Calculated properties

crystal & space group & functional & E$_{f}$ [eV/atom] \\
\hline
Cd$_{3}$ZnTeS$_{3}$ & No. 25 & PBEsol & -0.58 \\